According to HSE06, the (011) surface of Y2SiO4S (Pbcm) (ending in O over S, from the bulk band edges) has an electron affinity (EA) of 1.5 eV.

According to r²SCAN+rVV10, a (100) slab of C40H26K2O8 (C2/c) (top layer half a layer of KH, then O, from the bulk band edges) has an electron affinity (EA) of 1.7 eV.

At the r²SCAN+rVV10 level, the (001) surface of BaYAgSe3 (Cmcm) (ending in half a plane of BaAgSe over Se, from the bulk band edges) shows an electron affinity (EA) of 3.0 eV.

According to HSE06, a (120) slab of ordered Ge0.4375Si0.5625 (P1) (top layer Ge3Si5, then Ge4Si4, from the bulk band edges) has an electron affinity (EA) of 4.0 eV.

At the r2SCAN level, a (011) slab of barium oxide BaO3 (Aea2) (top layer half a layer of O, then Ba, from the bulk band edges) shows an electron affinity (EA) of 0.9 eV.

According to r2SCAN, a (0001) slab of sodium niobium nitride NaNbN2 (R-3m) (top layer half a layer of Na, then N, from the bulk band edges) (remark: The ionisation energy lies outside the usual range, so it may be wrong) has an electron affinity (EA) of -0.1 eV.

According to HSE06, a (0001) slab of Ca3GeN3 (R-3) (top layer 3 Ca, then GeN3, from the bulk band edges) has an electron affinity (EA) of 1.2 eV.

At the HSE06 level, a (152) slab of Zn4CdTe4Se (Imm2) (top layer Zn4Te4, then CdSe, from the bulk band edges) shows an electron affinity (EA) of 3.7 eV.